First-principles data

- monoclinic CaLa₅Bi₆ (C2/m, no. 12): r2SCAN+rVV10 volume per atom 36.0 Å3/atom